DFT results

| formula | symmetry | system | method | remark | result |
|---|---|---|---|---|---|
| tetragonal Cs3CdCl5 | I4/mcm | neutral Cs-site vacancy (10-fold site), 36 atoms per supercell | DFT-PBEsol | - | total spin magnetic moment of the cell 1 μB; largest single-site spin moment (m_max) 0.205 μB |
| trigonal ordered Sn0.25Si0.75 | P3m1 | As substituting for Si (site 3 of 9), substituted fraction x = 1/27 | PET-MAD-S 1.6 (machine-learned potential) | - | energy of substitution -0.29 eV |
| Hf2Cu2GeSiSb2 | P-4m2 | - | DFT-r2SCAN | - | unit cell dimension a 3.798 angstrom; cell length c 10.15 angstrom; crystallographic density D_x 9.393 g/cm^3; average distance from each atom to its closest neighbor 2.703 angstrom; average bond length from Sb to its 8 closest atoms 2.784 angstrom |
| Ga5N3As2 | C2 | - | DFT-PBEsol | doubtful | reciprocal of the direction-averaged inverse hole effective mass 0.149 m₀ |
| La2YSc | R3m | (11-20) surface, 5.3 Å film | DFT-HSE06 | - | workfunction 2.91 eV |
| orthorhombic Co4Ru2NiPdCu6 | Amm2 | - | r2SCAN+rVV10 | doubtful: it includes the strain energy of another functional's geometry | formation energy per atom 0.15 eV/atom |
| rhombohedral Co2PtNi3 | R-3m | - | DFT-r2SCAN | - | unit cell dimension a 5.055 angstrom; cell length c 18.78 angstrom; crystallographic density D_x 11.72 g/cm^3; average distance from each atom to its closest neighbor 2.503 angstrom; shortest interatomic distance 2.496 angstrom |
| Ti5IrGa2 | I4/mmm | - | DFT-PBEsol | without LO-TO splitting | highest optical phonon frequency at Γ 288 cm⁻¹ |
| (110)-oriented monoclinic Ti2RhS4 surface | C2/m | 9.7 Å slab | DFT (LDA) | doubtful: it includes the strain energy of another functional's geometry | surface energy σ 1.13 J m⁻² |
| trigonal RuCd2C6N6 | P-31m | As substituting for N, substituted fraction x = 1/18 | DFT-HSE06 | - | unit cell dimension a 6.547 angstrom; cell length c 6.564 angstrom; average distance from the dopant atom to the nearest neighboring atom 1.716 angstrom; relative variation of the volume per atom 3.687 % |
| monoclinic Cs6Ag3AuI2 | C2 | - | WC | - | computed electronic band gap 1.95 eV |
| tetragonal CaAg5F8 | I-4 | Cu substituting for Ag (4-fold site), substituted fraction x = 1/10 | DFT-HSE06 | - | total spin magnetic moment of the cell 0.000 μB; largest single-site spin moment (m_max) 0.818 μB |
| rhombohedral KBO2 | R-3c | neutral O-site vacancy (6-fold site), 48-atom supercell, referenced to the pure elements | DFT-r2SCAN | - | E_form 6.54 eV |
| (110)-oriented tetragonal Zr2PdAl surface | P4/mmm | 4.2 Å slab | HSE12s | - | near-Fermi-level density of states (DOS, window half-width ≈ 0.2 eV) 1.048 states/eV per atom |
| monoclinic ordered In0.6Ga0.4P0.4Sb0.6 | C2 | Zn substituting for Ga, substituted fraction x = 1/6 | DFT-PBEsol | - | computed HOMO-LUMO gap 0.000 eV |
| (110)-oriented tetragonal NbRuCu surface | I4mm | 4.6 Å slab | HISS | - | computed electronic band gap 0.00 eV |
| (101)-oriented tetragonal Rh4Pt5Zn surface | P4/mmm | 10.8 Å slab | HISS | - | near-Fermi-level density of states (DOS, window half-width ≈ 0.2 eV) 0.771 states/eV per atom |
| cubic MgBe7C4 | P-43m | - | DFT-HSE06 | - | computed electronic band gap 1.72 eV |
| trigonal MgCO3 | P321 | neutral Mg-site vacancy (site 1 of 2), 45-atom supercell, referenced to the pure elements | DFT (LDA) | doubtful: it includes the strain energy of another functional's geometry | E_form 9.33 eV |
| Fe2P-type Pt2Ge | - | Pd substituting for Pt (10-fold site), doped with 5.56% palladium | HSE03 | doubtful | near-Fermi-level density of states (DOS, window half-width ≈ 0.4 eV) 0.170 states/eV per atom |
| Ta2TiC3 | P-3m1 | neutral Ta vacancy (site 2 of 2), 48-atom cell | DFT-HSE06 | - | near-Fermi-level density of states (DOS, window half-width ≈ 0.4 eV) 0.202 states/eV per atom |
| tetragonal K2TlFeO4 | I-4 | - | DFT-r2SCAN | not the ground state | unit cell dimension a 5.972 angstrom; cell length c 7.729 angstrom |
| Mn2Pd3Au6 | C2/m | (100) surface, 8.6 Å film | DFT-r2SCAN | - | near-Fermi-level density of states (DOS, window half-width ≈ 0.2 eV) 0.354 states/eV per atom; DOS spin polarization near E_F -3.90 %; largest single-site spin moment (m_max) 4.362 μB |
| NbFeIrAl | F-43m | (110) surface, 6.4 Å film | HISS | - | computed electronic band gap 0.00 eV |